Computed values

Compound & Symmetry & System & Theory & Isotropic ¹³C hyperfine coupling constant [MHz] & Dipolar part of the ¹³C hyperfine interaction, (A∥ − A_iso)/2 [MHz] & Spin-up minus spin-down electron count in the atom's Voronoi cell [electrons] \\
\hline
3C-SiC & F-43m & vacancy of Si next to interstitial H, 3C polytype, charge -1, spin 1, about C3v symmetry, nucleus: C with 1 H at 1.10 Å and 3 Si at 1.86 Å, 3.31 Å from the atom with the most spin & PBEsol on HSE06 geometries & -3.10 & -0.14 & 0.009 \\
cubic diamond (C) & - & substitutional Cu, charge -1, spin 1, about C2v symmetry, nucleus: C with 4 C at 1.53 to 1.55 Å, 3.86 Å from the atom with the most spin, mean of 4 alike & PBEsol on HSE06 geometries & 8.50 & 1.16 & 0.017 \\